Q: What does PET-OMat-S (machine-learned potential) give for wurtzite cadmium oxide (uniaxial strain ∥ [11-20]: -1%)?
A: The E(ε) − E(0) is 0.333 meV atom⁻¹ and the uniaxial stress (tension positive) is -0.646 GPa.

Q: What does r2SCAN+D4 give for rhombohedral hexalithium uranate (R-3m) (under biaxial strain of +3% in the (0001) plane)?
A: The E(ε) − E(0) is 11.67 meV atom⁻¹ and the average in-plane stress (σxx + σyy)/2 (tensile > 0) is 5.301 GPa.

Q: What does GFN1-xTB (tight binding) give for cubic Pt₇Pb (Fm-3m) (under biaxial strain of -2% in the (110) plane)?
A: The E(ε) − E(0) is -0.162 meV atom⁻¹ and the average in-plane stress (σxx + σyy)/2 (tensile > 0) is -0.504 GPa.

Task: estimate the MACE-MPA-0 (machine-learned potential) result for orthorhombic ordered Mg₀.₄Zn₀.₆O (Imm2) (under biaxial strain of -4.5% in the (001) plane).
Answer: E(ε) − E(0) 18.62 meV atom⁻¹ and average in-plane stress (σxx + σyy)/2 (tensile > 0) -5.568 GPa

Task: estimate the MACE-MPA-0 (machine-learned potential) result for rhombohedral PbCdSTe (R3m) (under biaxial strain of -3% in the (0001) plane).
Answer: E(ε) − E(0) 10.28 meV atom⁻¹ and average in-plane stress (σxx + σyy)/2 (tensile > 0) -1.969 GPa

Q: What does GGA-PBEsol give for Sr2Nb2O7 (Cmc21) (-2.4% uniaxial strain along [001])?
A: The E(ε) − E(0) is 4.375 meV atom⁻¹ and the uniaxial stress (tension positive) is -4.156 GPa.

Q: What does MACE-MPA-0 (machine-learned potential) give for tetragonal CrAu₂Ni (I-4m2) (uniaxial strain ∥ [110]: -2.4%)?
A: The E(ε) − E(0) is 5.001 meV atom⁻¹ and the uniaxial stress (tension positive) is -4.539 GPa.

Task: estimate the PET-OMAD-S (machine-learned potential) result for tetragonal Hf₃Ga₂ (P4/mbm) (biaxially strained by +3% in the (001) plane, cell otherwise fixed).
Answer: E(ε) − E(0) 26.89 meV atom⁻¹ and average in-plane stress (σxx + σyy)/2 (tensile > 0) 7.197 GPa

Task: estimate the CHGNet 0.3.0 (machine-learned potential) result for Pb3SnTe4 (C2/m) (+1% biaxial strain in the (001) plane, other dimensions held).
Answer: E(ε) − E(0) 1.564 meV atom⁻¹ and average in-plane stress (σxx + σyy)/2 (tensile > 0) 0.696 GPa

Q: What does GGA-PBEsol give for trigonal ordered In₀.₅Ga₀.₅As (P3m1) (biaxially strained by +2.4% in the (10-10) plane, cell otherwise fixed)?
A: The E(ε) − E(0) is 12.21 meV atom⁻¹ and the average in-plane stress (σxx + σyy)/2 (tensile > 0) is 3.143 GPa.

Q: What does GFN1-xTB (tight binding) give for 2H-gallium phosphide (+3% shear, axes [1-100] and [0001])?
A: The E(ε) − E(0) is 2.023 meV atom⁻¹ and the σ_shear is 0.965 GPa.

Q: What does r²SCAN give for rhombohedral Pb₆CdSTe₆ (R3m) (under biaxial strain of +1% in the (0001) plane)?
A: The E(ε) − E(0) is 1.273 meV atom⁻¹ and the average in-plane stress (σxx + σyy)/2 (tensile > 0) is 0.647 GPa.

Q: What does MACE-MPA-0 (machine-learned potential) give for monoclinic Pb₃STeSe (C2/m) (under biaxial strain of -1.2% in the (100) plane)?
A: The E(ε) − E(0) is 1.491 meV atom⁻¹ and the average in-plane stress (σxx + σyy)/2 (tensile > 0) is -0.645 GPa.

Task: estimate the PET-OMAD-S (machine-learned potential) result for tetragonal CdPb₄S₅ (I4/mmm) (uniaxial strain ∥ [100]: -2%).
Answer: E(ε) − E(0) 1.494 meV atom⁻¹ and uniaxial stress (tension positive) -0.975 GPa

Q: What does PET-OMat-S (machine-learned potential) give for thortveitite-type In2Ge2O7 (C2/m) (+1.5% shear strain between [001] and [010])?
A: The E(ε) − E(0) is 0.587 meV atom⁻¹ and the σ_shear is 0.932 GPa.

Q: What does PET-OMAD-S (machine-learned potential) give for tetragonal BeCdPb₂As₄ (I-4) (uniaxial strain ∥ [110]: -1.2%)?
A: The E(ε) − E(0) is 0.713 meV atom⁻¹ and the uniaxial stress (tension positive) is -0.705 GPa.